| formula | space group | theory | result |
|---|---|---|---|
| Cs2LiRhCl6 | P-3m1 | vdW-DF3-opt2 | bulk elastic modulus 19 GPa |
| tetragonal rubidium lithium molybdate | I-4, #82 | r2SCAN+D3(BJ)-ATM | enthalpy of formation -2.32 eV per atom |